First-principles data

Calculations on D03 Fe3Co with DFT (PBE) yield a volume of 11.6 Å³/atom. With MACE-MPA-0 (machine-learned potential), we obtain for Mg2SnSiO6 in #146 a transverse speed of sound in a polycrystal of 4.257 km/s and an elastic Debye temperature of 647.0 K. Calculations on a two-dimensional structure of Sb2Te3 in #166 (2 layers) with PBE+D3(BJ) yield a mean distance to the nearest neighbour of 3.027 Å, a height between the outermost atoms of 17.42 Å and a mean spacing of the layers of 10.04 Å. With r2SCAN meta-GGA, we obtain for the (11-20) facet of ordered Sn0.25Si0.75 in #160 (8.1 Å film, hydrogen-capped) (remark: doubtful: it includes the strain energy of another functional's geometry) a surface energy relative to the bulk and H2 molecules of 0.111 J/m². Calculations on LaSi2NbO8 in #119 with MACE-MPA-0 (machine-learned potential) yield a shear modulus (Hill average) of 54.73 GPa, a Young's modulus (Hill average) of 147.6 GPa, an elastic constant C11 of 268.5 GPa, an elastic constant C12 of 46.76 GPa, an elastic constant C13 of 123.0 GPa and an elastic constant C33 of 417.1 GPa. With r2SCAN meta-GGA, we obtain for the (001) surface of rock-salt AgCl in Fm-3m (16.8 Å film) an ionization energy of 5.75 eV. In the lab, AgCl (Fm-3m) shows an ionisation energy of 6 eV (photoemission threshold). Calculations on N_i[0] in theta-TaN (36-atom cell) with DFT (PBEsol) yield a density of states within about 0.4 eV of the Fermi level of 0.109 states/eV per atom. With MACE-MPA-0 (machine-learned potential), we obtain for CsRbK2Nb4O12 in #139 (remark: doubtful: the cell and its end members may not have kept one structure) an energy of mixing from RbKNb2O6 and CsKNb2O6 in the P4/mmm structure of 0.407 meV/atom. With PBEsol+D3(BJ), we obtain for the (110) surface of Sr2InPO6 in Fm-3m (10.9 Å film) an ionization energy of 5.26 eV. With DFT (PBE), we obtain for the (100) surface of CoAgSn2 in Pmn21 (7.8 Å film) a density of states within about 0.2 eV of the Fermi level of 0.720 states/eV per atom. Calculations on half-Heusler LiGaSi with PET-OMat-S (machine-learned potential) yield a bulk modulus of 63 GPa. Calculations on the (11-20) facet of ordered Sc0.5Al0.5N in #156 (5.0 Å film) with DFT-LDA yield an ionization energy of 4.52 eV. Calculations on the (110) surface of HfSnS4 in Imma (5.2 Å film) with DFT-LDA yield an electron affinity of 5.07 eV. Calculations on the (100) facet of ordered Ga0.2Al0.8P in #82 (8.7 Å film) with DFT (PBE) yield a surface energy of 1.43 J/m2. With SevenNet-l3i5 (machine-learned potential), we obtain for Sb_Te[0] (site 2 of 5) in BiSb3SeTe5 in #8 (30-atom cell, from the pure elements) (remark: doubtful: it includes the strain energy of another functional's geometry) a defect formation energy of 0.42 eV. Calculations on V_Se[0] (next to 3 W) in NbWS2Se2 in #156 (24-atom cell, from the pure elements) with PBE+D3(BJ) yield a defect formation energy of 3.38 eV. Calculations on N_O (site 3 of 4) in orthorhombic LaTaO4 (1 in 16) with DFT (PBE) yield a calculated widest gap near the Fermi level of 2.059 eV and a calculated gap between filled and empty levels of 0.454 eV. Calculations on InAl2As3 in #44 with DFT (PBE) yield a calculated smallest direct gap of 0.884 eV. Calculations on the (110) facet of rock-salt SrTe in #225 (4.8 Å film) with DFT (PBE) yield an ionization energy of 4.66 eV. With DFT (PBEsol), we obtain for In3Al2P4Sb in #8 a lattice constant a of 21.53 Å, a lattice constant b of 4.116 Å, a lattice constant c of 5.806 Å, a density of 4.314 g/cm³, a mean distance to the nearest neighbour of 2.467 Å and a β of the conventional cell of 105.5 °. With PBE+D3(BJ), we obtain for Al2Te3 in #146 a calculated widest gap near the Fermi level of 0.722 eV and a calculated gap between filled and empty levels of 0.722 eV. Experimentally, Al2Te3 (phase not stated) has a band gap of 2.5 eV. With r2SCAN meta-GGA, we obtain for the (010) facet of Ni3In2Sb2 in #8 (8.1 Å film) a density of states within about 0.2 eV of the Fermi level of 0.505 states/eV per atom. With r2SCAN meta-GGA, we obtain for the (101) facet of Cu2Al3 in #139 (5.4 Å film) (remark: doubtful: it includes the strain energy of another functional's geometry) a surface energy of 1.26 J/m2. With DFT (PBE), we obtain for the (11-20) surface of AuPdSn2 in P-3m1 (6.3 Å film) a mean distance to the nearest neighbour of 2.726 Å, a distance between the film's outermost nuclei of 4.114 Å and a shortest distance between two atoms of 2.669 Å.